vdW-DF2 gives YPtAs [P-6m2] a resistivity times mean free path, ρλ (in the basal plane) of 27.59 10⁻¹⁶ Ω m² and a resistivity times mean free path, ρλ (along c) of 15.30 10⁻¹⁶ Ω m².

r²SCAN gives niobium gallium carbide [R3m] a resistivity times mean free path, ρλ (in the basal plane) of 9.659 10⁻¹⁶ Ω m² and a resistivity times mean free path, ρλ (along c) of 39.52 10⁻¹⁶ Ω m².

PBEsol predicts that Rh$_3$Al$_2$In [P4/mmm] has a resistivity times mean free path, ρλ (in the basal plane) of 17.88 10⁻¹⁶ Ω m², a resistivity times mean free path, ρλ (along c) of 11.67 10⁻¹⁶ Ω m², a Poisson's ratio (Hill average) of 0.294, a longitudinal speed of sound in a polycrystal of 5.854 km/s, a transverse speed of sound in a polycrystal of 3.161 km/s and an elastic Debye temperature of 433.9 K.

PBEsol gives AgIrCu [P4/nmm] a resistivity times mean free path, ρλ (in the basal plane) of 5.940 10⁻¹⁶ Ω m², a resistivity times mean free path, ρλ (along c) of 21.43 10⁻¹⁶ Ω m², a Poisson's ratio (Hill average) of 0.359, a longitudinal speed of sound in a polycrystal of 4.435 km/s, a transverse speed of sound in a polycrystal of 2.079 km/s and an elastic Debye temperature of 289.2 K.

AM05 gives PtRh [P$\bar{6}$m2] a resistivity times mean free path, ρλ (in the basal plane) of 4.226 10⁻¹⁶ Ω m² and a resistivity times mean free path, ρλ (along c) of 3.426 10⁻¹⁶ Ω m².

r²SCAN gives BaCuNiGa [R3m] a resistivity times mean free path, ρλ (in the basal plane) of 10.26 10⁻¹⁶ Ω m² and a resistivity times mean free path, ρλ (along c) of 26.99 10⁻¹⁶ Ω m².

r²SCAN predicts that TaRhAu$_2$ [P4/mmm] (on the lattice of TaRhNi2) has a resistivity times mean free path, ρλ (in the basal plane) of 7.538 10⁻¹⁶ Ω m² and a resistivity times mean free path, ρλ (along c) of 7.703 10⁻¹⁶ Ω m².

r²SCAN predicts that Cu$_2$SnSb [R$\bar{3}$m] (remark: doubtful: it relaxed to a cell whose proportions differ from the given one's by over 8%) has a resistivity times mean free path, ρλ (in the basal plane) of 7.589 10⁻¹⁶ Ω m² and a resistivity times mean free path, ρλ (along c) of 7.905 10⁻¹⁶ Ω m².

r²SCAN gives TiAgZnCd [P4mm] a resistivity times mean free path, ρλ (in the basal plane) of 9.442 10⁻¹⁶ Ω m² and a resistivity times mean free path, ρλ (along c) of 16.70 10⁻¹⁶ Ω m².

r²SCAN predicts that ScZr2Mg [I-4m2] has a resistivity times mean free path, ρλ (in the basal plane) of 12.76 10⁻¹⁶ Ω m² and a resistivity times mean free path, ρλ (along c) of 13.78 10⁻¹⁶ Ω m².

PBEsol predicts that BaNi3Li2 [P6/mmm] has a resistivity times mean free path, ρλ (in the basal plane) of 15.68 10⁻¹⁶ Ω m², a resistivity times mean free path, ρλ (along c) of 30.59 10⁻¹⁶ Ω m², a Poisson's ratio (Hill average) of 0.323, a longitudinal speed of sound in a polycrystal of 4.058 km/s, a transverse speed of sound in a polycrystal of 2.075 km/s and an elastic Debye temperature of 279.9 K.

r²SCAN predicts that AlLaPtAu [R3m] has a resistivity times mean free path, ρλ (in the basal plane) of 10.82 10⁻¹⁶ Ω m² and a resistivity times mean free path, ρλ (along c) of 22.09 10⁻¹⁶ Ω m².